We ran GGA-PBE on monoclinic AlIn5P6 in Cm, No. 8 and found that its average In-site bond length (4 nearest neighbors) is 2.573 Å.

When rhombohedral ordered Mg0.5Zn0.5SnO3 in R3, No. 146 is calculated with SevenNet-l3i5 (machine-learned potential), the minimum optical phonon frequency ω_min at the Γ point (imaginary modes negative) is 115.9 cm-1.

We ran r²SCAN on tetragonal LaNbO4 (lanthanum niobate) in P-4m2, No. 115 (remark: doubtful) and found that its electron band mass is 0.73 mₑ.

We ran SevenNet-l3i5 (machine-learned potential) on rhombohedral SrTi2ZrO6 in R32, No. 155 and found that its minimum optical phonon frequency ω_min at the Γ point (imaginary modes negative) is -197.3 cm-1.